Task: estimate the r2SCAN result for RaSnTeO6 (space group No. 149).
Answer: minimum Te–O interatomic distance 1.94 angstrom, minimum Sn–O interatomic distance 2.07 angstrom and minimum Ra–O interatomic distance 2.79 angstrom

Q: What does r2SCAN+rVV10 give for C10H10O2S2 (space group No. 4)?
A: The minimum C–H interatomic distance is 1.08 angstrom, the nearest-neighbour spacing d(C–C) is 1.37 angstrom, the minimum O–S interatomic distance is 1.45 angstrom and the minimum C–S interatomic distance is 1.73 angstrom.